DFT results

Compound  Space group  Case  Theory  Remark  Result
tetragonal Hf4AlP  I422  (3 3 2) face  DFT (r2SCAN)  -  vacuum work function 4.1 eV
TiGeO4  I41md  -  r2SCAN with independent particles and HSE06's gap, where absorption reaches 1 per μm  0.82 eV above the gap  threshold energy hν for an absorption coefficient of 1 per micron 3.98 eV
Ruddlesden-Popper K3Ni2F7  -  -  r2SCAN+U  -  cell volume per atom 14 A^3/atom
tetragonal Mo2Be  I4/mcm  (1 1 1) face  DFT (r2SCAN)  -  vacuum work function 4.3 eV
tetragonal ordered GaSb0.5P0.5  I-42d  temperature: 300, mass of: P, mass: 70.0  Boltzmann equation in the hybrid HSE06, with P's mass set to 70  -  ⟨κl⟩ (300 K, BTE, HSE06, one element assigned a different mass) 22.80 W/mK; κL along the highest-κL direction with one element's mass modified (BTE, HSE06, 300 K) 23.44 W/mK; phonon thermal conductivity κph in the lowest-κ direction at 300 K, from the Boltzmann equation with the HSE06 hybrid functional and a modified mass for one element 21.54 W/mK; lattice thermal conductivity anisotropy ratio κ_max/κ_min at 300 K (BTE, HSE06, one element's mass changed) 1.09; directionally averaged lattice thermal conductivity of the isotopically pure crystal at 300 K from the Boltzmann transport equation using HSE06, with an altered atomic mass for one element 23.26 W/mK; phonon ⟨Γ/ω⟩ at 300 K (HSE06, BTE, modified mass for one element) 0.40 %
monoclinic GaAlO3  -  -  r2SCANh  without LO-TO splitting  highest phonon wavenumber at q = 0 (without LO–TO splitting) 815 cm^-1
tetragonal CaCdZn2S4  I-42m  -  DD-RSH-CAM with spin-orbit coupling  -  computed band gap Eg 3.8 eV
orthorhombic SiSe  Pnma  (1 0 0) face  r2SCAN+D4  -  specific surface energy 0.4 J/m2
monoclinic Ca2CoTaO6  P2_1/m  -  r2SCAN+U  -  cell volume per atom 12 A^3/atom
double perovskite Ca2MgIrO6  -  -  DFT (r2SCAN)  -  net spin moment 0.0 μ_B/atom
rhombohedral ordered Hf0.5Ti0.5C  R-3m  elements: metals  DFT (r2SCAN)  -  lowest antisite pair formation energy 0.11 eV
rhombohedral ZnPbBiSb  R3m  -  r2SCAN+rVV10  -  compression modulus 41 GPa
monoclinic Ag2PbCdTe3S  Cm  (1 0 -1) face  r2SCAN+rVV10  -  specific surface energy 0.4 J/m2
orthorhombic YScO3  Pnma  -  the Bethe-Salpeter equation for an X-ray absorption spectrum (on r2SCAN's bands)  at one of O's 2 sites  X-ray absorption cross section at the first maximum of the oxygen K edge from the Bethe–Salpeter equation 1.90 Mb
rhombohedral Sc3C  R-3m  -  DFT (r2SCAN)  -  spin polarization P of the electric current (P < 0 for minority spin) 0.00 %; lowest Drude plasma frequency in any crystal direction 0.61 eV; maximum directional plasma frequency ωp,max 2.41 eV; ρλ 27.1 10⁻¹⁶ Ω m²; ρλ along the best axis 18.7 10⁻¹⁶ Ω m²; resistivity times electron mean free path along the axis where the product is largest 250.0 10⁻¹⁶ Ω m²
tetragonal PrAsO4  I4_1/amd  -  DFT (r2SCAN)  -  ΔEf -2.5 eV/atom